DFT results

With HSE06, we obtain for SnHgS in No. 63 (P = 1.5 GPa) a DOS near EF (about ±0.2 eV) of 0.077 states/eV per atom.